bcc W(110) / Mo-terminated A15 Mo3Al(001) junction, bottom layer first, 14 lower to 4 upper surface cells, strain at most 2.6%, close-packed rows parallel by r²SCAN (remark: this method missed its lab check; an idealized interface) → adhesion work of Mo₃Al atop W 4.90 J/m2
bcc Mo(110)/bcc Mo(110) contact with a bcc W(110) interlayer 4 atomic planes thick, lowest layer listed first, strain within 0.4%, close-packed rows parallel by GGA-PBEsol (remark: the same calculation in r2SCAN missed its lab check; an idealized interface) → work of adhesion W_ad at the W/upper Mo interface 6.70 J/m2
fcc Cu(111) / Mo-terminated A15 Mo3Al(001) junction, bottom layer first, 18 lower to 4 upper surface cells, strain at most 2.2%, close-packed rows parallel by GGA-PBEsol (remark: the same calculation in r2SCAN missed its lab check; an idealized interface) → adhesion work of Mo₃Al atop Cu 3.88 J/m2
bcc Mo(110) / Al4-terminated Pnma Al3Ni(011) junction, stack given from the bottom upwards, 8:1 matched surface cells, coherency strain up to 2.2%, azimuthal misorientation 12° between successive crystals' close-packed rows by RPBE (remark: the same calculation in r2SCAN missed its lab check; an idealized interface) → adhesion work of Al₃Ni atop Mo 3.16 J/m2
the L12 Al3Sc(111) / 4 atomic planes of bcc W(110) / L12 Al3Sc(111) junction, listed from the bottom up, matched at 3:12:3 surface cells, strained by up to 2.6%, close-packed rows parallel, the two leads aligned by r²SCAN (remark: this method missed its lab check; an idealized interface) → interfacial work of adhesion between W and the overlying Al₃Sc 4.03 J/m2
contact between (111)-oriented fcc Cu and (0001)-oriented hcp Ru, listed from the bottom up, coherent, strained by up to 3.5%, close-packed rows parallel by r²SCAN (remark: this method missed its lab check; an idealized interface) → work of adhesion between the lower Cu and the upper Ru 3.72 J/m2
coincidence interface of Rh(111) with Al-terminated α-Al2O3(0001), domain-matched at 3:1 surface unit cells, 30° twist, Al₂O₃ carrying strains of -2.2% and -2.2% by RPBE (remark: the same calculation in r2SCAN missed its lab check; an idealized interface) → work of adhesion per unit area 0.71 J/m2
bcc Mo(110) / Sc-terminated C15 Al2Sc(111) junction, bottom layer first, 14 lower to 4 upper surface cells, strain at most 1.9%, close-packed rows parallel by GGA-PBEsol (remark: the same calculation in r2SCAN missed its lab check; an idealized interface) → adhesion work of Al₂Sc atop Mo 3.29 J/m2
Cu(111) under a methylated silica monolayer that faces it with 2 methyl groups and 2 hydroxyl groups per Si8O12 cell, representing a low-k dielectric by r²SCAN (remark: not checked against measurements; an idealized interface) → work of adhesion per unit area 0.068 J/m2
hcp Ru(0001) / C49 ZrSi2(001) junction, stack given from the bottom upwards, 17:4 matched surface cells, coherency strain up to 1.9%, azimuthal misorientation 11° between successive crystals' close-packed rows by GGA-PBEsol (remark: the same calculation in r2SCAN missed its lab check; an idealized interface) → adhesion work of ZrSi₂ atop Ru 3.86 J/m2
the L12 Al3Sc(111) / 6 atomic planes of rock-salt TiN(001) / L12 Al3Sc(111) junction, listed from the bottom up, matched at 3:10:3 surface cells, strained by up to 2.3%, close-packed rows parallel, the two leads aligned by RPBE (remark: the same calculation in r2SCAN missed its lab check; an idealized interface) → W_adh of the upper Al₃Sc on TiN 0.83 J/m2
coincidence interface of C54 TiSi2(001) with Si-terminated 3C-SiC(111), 10.7° twist, 3:7 matching of 2D unit cells, 1.6% and 1% strain on the SiC side, axes a, b, c in order of increasing length by GGA-PBEsol (remark: the same calculation in r2SCAN missed its lab check; an idealized interface; its electronic or magnetic state is unsure) → work of adhesion per unit area 3.27 J/m2, work of separation for a clean split at the interface, with no atoms transferred between the faces 3.36 J/m2
coincidence interface of Rh(111) with TiN(001), domain-matched at 16:11 surface unit cells, 4.3° twist, TiN carrying strains of 2.4% and -0.8% by r2SCAN+rVV10 (remark: the same calculation in r2SCAN missed its lab check; an idealized interface) → work of adhesion per unit area 2.82 J/m2
(110)/(110) interface of body-centered cubic tungsten and CsCl-type NiAl, stack given from the bottom upwards, 6:4 matched surface cells, coherency strain up to 2.2%, azimuthal misorientation 16° between successive crystals' close-packed rows by GGA-PBEsol (remark: the same calculation in r2SCAN missed its lab check; an idealized interface) → adhesion work of NiAl atop W 4.16 J/m2
fcc-Rh(111)/hcp-Ti(0001)/fcc-Rh(111) with a 7-atomic-layer Ti film, layers given from bottom to top, coincidence supercell of 16:13:16 surface cells, strain ≤ 1%, close-packed directions rotated by 14° then 14° from one crystal to the next, leads in twin orientation by GGA-PBEsol (remark: the same calculation in r2SCAN missed its lab check; an idealized interface) → work of adhesion W_ad at the Ti/upper Rh interface 5.71 J/m2
CsCl-type RuAl(110) / 4 atomic planes of hcp Ti(0001) / CsCl-type RuAl(110) junction, stacking sequence from the bottom, 6:10:6 surface-cell match, coherency strain at most 1.1%, relative azimuthal rotation of close-packed rows between neighbours 19° then 19° by RPBE (remark: the same calculation in r2SCAN missed its lab check; an idealized interface; a lower electronic state may exist) → interfacial work of adhesion between Ti and the overlying RuAl 3.94 J/m2
the fcc Cu(111) / CsCl-type NiAl(110) junction, listed from the bottom up, matched at 20:9 surface cells, strained by up to 2%, each crystal's close-packed rows turned from the last one's by 14° by r²SCAN (remark: this method missed its lab check; an idealized interface) → adhesion work of NiAl atop Cu 2.78 J/m2
hcp Ru(0001) / Al3-terminated C15 Al2Ca(111) junction, bottom layer first, 4 lower to 1 upper surface cells, strain at most 2.2%, close-packed rows parallel by RPBE (remark: the same calculation in r2SCAN missed its lab check; an idealized interface) → adhesion work of Al₂Ca atop Ru 3.77 J/m2
interface of hexagonal close-packed rhenium (0001) with face-centered cubic copper (111), stack given from the bottom upwards, 13:16 matched surface cells, coherency strain up to 0.8%, azimuthal misorientation 14° between successive crystals' close-packed rows by RPBE (remark: the same calculation in r2SCAN missed its lab check; an idealized interface) → work of adhesion between the lower Re and the upper Cu 2.57 J/m2
fcc Cu(111) / 7 atomic planes of Ta-terminated rock-salt TaN(111) / 3 atomic planes of bcc Ta(110) / fcc Cu(111) junction, listed from the bottom up, matched at 19:13:14:19 surface cells, strained by up to 3.9%, each crystal's close-packed rows turned from the last one's by 10° then 16° then 7°, the two leads aligned by GGA-PBEsol (remark: the same calculation in r2SCAN missed its lab check; an idealized interface) → adhesion energy W_ad between the bottom Cu and the TaN film 4.26 J/m2, work of adhesion (between the TaN and the Ta) 5.11 J/m², work of adhesion W_ad at the Ta/upper Cu interface 3.56 J/m2
bcc Mo(110) / 4 atomic planes of bcc Ta(110) / CsCl-type NiAl(110) junction, stacking sequence from the bottom, 6:6:4 surface-cell match, coherency strain at most 2.4%, relative azimuthal rotation of close-packed rows between neighbours 0° then 16° by GGA-PBEsol (remark: the same calculation in r2SCAN missed its lab check; an idealized interface; a layer is distorted or partly rebuilt) → work of adhesion (between the lower Mo and the Ta) 6.08 J/m², interfacial work of adhesion between Ta and the overlying NiAl 3.74 J/m2
the coincidence interface of NiAl(110) with Ru(0001), matched at 8:15 surface cells, rotated by 30°, Ru strained by -0.2% and -2.2% by r2SCAN+rVV10 (remark: the same calculation in r2SCAN missed its lab check; an idealized interface) → work of adhesion per unit area 4.31 J/m2
(111)/(110) interphase boundary between fcc aluminum and CsCl-structure NiAl, stack given from the bottom upwards, 10:6 matched surface cells, coherency strain up to 0.7%, azimuthal misorientation 19° between successive crystals' close-packed rows by r²SCAN (remark: this method missed its lab check; an idealized interface) → adhesion work of NiAl atop Al 2.24 J/m2
the fcc Rh(111) / Os2Al3-type Ru2Al3(110) junction, listed from the bottom up, matched at 15:3 surface cells, strained by up to 1.5%, each crystal's close-packed rows turned from the last one's by 25° by GGA-PBEsol (remark: the same calculation in r2SCAN missed its lab check; an idealized interface) → adhesion work of Ru₂Al₃ atop Rh 4.22 J/m2